cadmium zinc oxide CdZnO2 [Cm] | GGA-PBE (remark: doubtful: the gap is so narrow that the bands may be crossed or inverted) | theoretical band gap 0.02 eV
YCd2CP [P4mm], at the lattice parameters of Mg2YCP | GGA-PBEsol | theoretical band gap 0.00 eV
zinc hafnium tin oxide Zn2HfSnO6 [R3] | WC | theoretical band gap 2.65 eV
GeSiCSn [P3m1] | PW91 | theoretical band gap 0.00 eV
CaMgF4 [Cmc21], at 16 GPa | RPBE | theoretical band gap 7.74 eV
Bi2SnP2I2 [R3m] | PBE+D3(BJ) | theoretical band gap 0.00 eV
W4SSe7 [P3m1], +0.8% biaxial strain parallel to (0001) | PBE0@PBE | theoretical band gap 1.91 eV
GaIn4AsSb4 [R-3m], at p = 0.5 GPa | DFT-LDA | theoretical band gap 0.00 eV
TiMoRu6 [P-6m2] | DFT-LDA | theoretical band gap 0.00 eV
iridium nickel germanide IrNiGe [Amm2] | GGA-PBEsol | theoretical band gap 0.00 eV
rhombohedral AlBiO3 [R3c], at the lattice parameters of BiFeO3 | GGA-PBEsol | theoretical band gap 2.83 eV
Al2NP [P3m1], at p = 20 GPa | GGA-PBE | theoretical band gap 0.00 eV